First-principles data

crystal	space group	system	functional	formation energy [eV per atom]
ordered Hf0.75Zr0.25N	C2/m	C2/m ordering, 46% unlike pairs	GGA-PBEsol	-1.98